First-principles data

Mg_n cluster (n = 6) adsorbed on a 1T-phase HfS2 monolayer, lowest-energy structure found, unreacted with the surface / r2SCAN+rVV10 (remark: this method missed its lab check) / cluster binding energy per atom vs. separated adatoms on the surface (positive = bound) -0.10 eV / reaction energy for cluster(N) → cluster(N−1) + isolated adatom, all adsorbed -0.22 eV / E_f/atom, referenced to the bulk metal 0.40 eV / cohesive energy per atom of the adsorbed cluster, including its bonding to the surface, vs. free atoms (positive = bound) 1.42 eV / energy to split into supported clusters of 4 and 2 atoms 0.28 eV / energy to split into supported clusters of 3 and 3 atoms 0.30 eV